When ZrCl4 on clean Ge(100)-p(2×2) with buckled dimers (molecular adsorption, coverage 0.78 nm⁻²) is calculated with rev-vdW-DF2//r2SCAN+rVV10 (remark: the same calculation in r2SCAN+rVV10 missed its lab check), the adsorption energy (negative if bound) is -0.99 eV. When Mo(C6H6)2 adsorbed on amorphous SiO2 with 4.1 F per nm² (coverage 0.69 per nm², intact) is calculated with HSE06-D3//r2SCAN+rVV10 (remark: not checked against measurements; one small patch, and a learned potential made the glass; the surface is metastable, as it has a lower form), the adsorption energy (negative if bound) is -0.73 eV. When MoOCl4 on bare alpha-MoO3(010) (molecular adsorption, coverage 0.77 nm⁻²) is calculated with r2SCAN+rVV10 (remark: not checked against measurements), the adsorption energy (negative if bound) is -0.75 eV. We ran rev-vdW-DF2//r2SCAN+rVV10 on SiF4 adsorbate on hexagonal La2O3(0001) bearing 10.0 OH per nm² from hydroxylation (molecular adsorption, coverage 0.83 nm⁻²) (remark: not checked against measurements; one of several forms of this termination; the surface is metastable, as it has a lower form; a bond of the surface opens) and found that its adsorption energy (negative if bound) is -2.14 eV. When Cl2 on free-standing single-layer h-BN (molecular adsorption, coverage 0.74 nm⁻²) is calculated with ωB97M-V//r2SCAN+rVV10 (remark: not checked against measurements), the adsorption energy (negative if bound) is -0.19 eV. We ran rev-vdW-DF2//r2SCAN+rVV10 on CO2 adsorbed on a free monolayer of MoS2 (coverage 0.72 per nm², intact) (remark: not checked against measurements) and found that its adsorption energy (negative if bound) is -0.15 eV. We ran vdW-DF2 on BCl3(ads) on clean Mo(110) (molecular adsorption, coverage 0.89 nm⁻²) (remark: the same calculation in r2SCAN+rVV10 missed its lab check; at best metastable, as a reacted form is lower in r2SCAN+rVV10) and found that its adsorption energy (negative if bound) is -1.23 eV. When HNMe2 adsorbed on hydroxylated wurtzite ZnO(10-10), with 3.0 terminal OH, 3.0 bridging OH and 3.0 H2O per nm² (molecular adsorption, coverage 0.75 nm⁻²) is calculated with ωB97M-V//r2SCAN+rVV10 (remark: not checked against measurements), the adsorption energy (negative if bound) is -0.65 eV. When SiCl2I2* on tetragonal MoSi2(110) (Mo/Si termination) is calculated with optB88-vdW//rev-vdW-DF2 (remark: the same calculation in rev-vdW-DF2 missed its lab check), the adsorption energy (negative if bound) is -2.79 eV and the formation energy (against HCl(g), SiH4(g), HI(g) and H2(g)) is -5.74 eV. We ran ωB97M-V//r2SCAN+rVV10 on sulfur adatom on hydrogen-terminated silicon (100)-(2×1) with one hydrogen atom on each dimer atom (0.85/nm² coverage) (remark: not checked against measurements; a bond of the surface opens) and found that its adsorption energy (negative if bound) is -4.44 eV. When atomic F adsorbed on Cu(100), with half a layer of Cl in fourfold hollows (c(2×2)) (0.99/nm² coverage) is calculated with r2SCAN+rVV10 (remark: not checked against measurements), the adsorption energy (negative if bound) is -3.18 eV and the adsorption energy (against half a free F2 molecule) is -2.32 eV. When Hf(OiPr)4 adsorbed on β-Si3N4(0001) with 6.0 NH2 and 6.0 NH per nm² (molecular adsorption, coverage 0.67 nm⁻²) is calculated with rev-vdW-DF2//r2SCAN+rVV10 (remark: not checked against measurements; counts from the monomer, though the vapour can be largely dimers), the adsorption energy (negative if bound) is -1.19 eV.